{"compound": "Au1 Cl4 K5", "space_group": "#12", "system": "(010) surface plane, t_film = 6.7 Å", "method": "DFT-HSE06", "mean nearest-neighbour distance [Å]": 3.137, "slab thickness d between the centres of the outermost atoms [Å]": 5.051, "shortest nearest-neighbor distance [Å]": 3.099}
{"compound": "ScNiSn", "space_group": "P-62m", "system": "(10-10) surface, 12.3 Å film", "method": "DFT-r2SCAN", "mean nearest-neighbour distance [Å]": 2.636, "slab thickness d between the centres of the outermost atoms [Å]": 10.81, "shortest nearest-neighbor distance [Å]": 2.564}
{"compound": "Au3 Bi1 Sn2", "space_group": "#11", "system": "(010) surface plane, t_film = 4.2 Å", "method": "DFT-PBEsol", "mean nearest-neighbour distance [Å]": 2.698, "slab thickness d between the centres of the outermost atoms [Å]": 2.753, "shortest nearest-neighbor distance [Å]": 2.658}
{"compound": "Ca1 P1 Zr1", "space_group": "#129", "system": "(100) surface plane, t_film = 10.2 Å", "method": "DFT-r2SCAN", "mean nearest-neighbour distance [Å]": 2.830, "slab thickness d between the centres of the outermost atoms [Å]": 8.509, "shortest nearest-neighbor distance [Å]": 2.658}
{"compound": "K2SnBr4", "space_group": "C2/m", "system": "(100) surface, 6.2 Å film", "method": "DFT-HSE06", "mean nearest-neighbour distance [Å]": 3.065, "slab thickness d between the centres of the outermost atoms [Å]": 3.948, "shortest nearest-neighbor distance [Å]": 3.014}
{"compound": "CdCN₂ (cadmium cyanamide)", "space_group": "#122", "system": "(110) surface plane, t_film = 3.4 Å", "method": "DFT-PBEsol", "mean nearest-neighbour distance [Å]": 1.436, "slab thickness d between the centres of the outermost atoms [Å]": 2.075, "shortest nearest-neighbor distance [Å]": 1.202}
{"compound": "NaRhS2", "space_group": "P-3m1", "system": "(11-20) surface, 3.6 Å film", "method": "DFT-r2SCAN", "mean nearest-neighbour distance [Å]": 2.407, "slab thickness d between the centres of the outermost atoms [Å]": 2.350, "shortest nearest-neighbor distance [Å]": 2.281}
{"compound": "MgZnGa", "space_group": "C2/m", "system": "(110) surface, 11.1 Å film", "method": "DFT-r2SCAN", "mean nearest-neighbour distance [Å]": 2.635, "slab thickness d between the centres of the outermost atoms [Å]": 10.12, "shortest nearest-neighbor distance [Å]": 2.459}
{"compound": "Ag5Al2", "space_group": "R-3m", "system": "(10-11) surface, 7.5 Å film", "method": "DFT-r2SCAN", "mean nearest-neighbour distance [Å]": 2.709, "shortest nearest-neighbor distance [Å]": 2.624}
{"compound": "Hf1 N2 Ti2", "space_group": "#71", "system": "(100) surface plane, t_film = 7.7 Å", "method": "DFT-r2SCAN", "mean nearest-neighbour distance [Å]": 2.055, "slab thickness d between the centres of the outermost atoms [Å]": 6.126, "shortest nearest-neighbor distance [Å]": 2.000}
{"compound": "Cr1 Rh2", "system": "thin (010)-oriented layer, ~14 Å slab cut parallel to {10-10} of the hexagonal parent structure, with Co occupying the outermost Rh sites", "method": "DFT-PBEsol", "remark": "doubtful", "mean nearest-neighbour distance [Å]": 2.548, "thickness excluding van der Waals radii [Å]": 11.84, "distance from a substituent to the closest unsubstituted atom of the slab [Å]": 2.478}
{"compound": "BaAuZnGa2", "space_group": "I-4m2", "system": "(100) surface, 4.6 Å film", "method": "DFT-r2SCAN", "mean nearest-neighbour distance [Å]": 2.753, "slab thickness d between the centres of the outermost atoms [Å]": 2.574, "shortest nearest-neighbor distance [Å]": 2.580}
{"compound": "B2 SmTl", "system": "(110) surface plane, t_film = 8.2 Å", "method": "DFT-PBEsol", "mean nearest-neighbour distance [Å]": 3.335, "slab thickness d between the centres of the outermost atoms [Å]": 5.459, "shortest nearest-neighbor distance [Å]": 3.323}
{"compound": "Sc3SiTe2", "space_group": "C2/m", "system": "(010) surface, 12.0 Å film", "method": "DFT-r2SCAN", "mean nearest-neighbour distance [Å]": 2.752, "slab thickness d between the centres of the outermost atoms [Å]": 10.42, "shortest nearest-neighbor distance [Å]": 2.664}
{"compound": "Rh2 V3", "space_group": "#139", "system": "(101) surface plane, t_film = 8.6 Å", "method": "DFT-r2SCAN", "mean nearest-neighbour distance [Å]": 2.392, "slab thickness d between the centres of the outermost atoms [Å]": 7.180, "shortest nearest-neighbor distance [Å]": 2.294}
{"compound": "N2 Te1 Zr2", "space_group": "#194", "system": "(112̄0) surface plane, t_film = 7.3 Å", "method": "DFT-r2SCAN", "mean nearest-neighbour distance [Å]": 2.265, "slab thickness d between the centres of the outermost atoms [Å]": 7.424, "shortest nearest-neighbor distance [Å]": 2.064}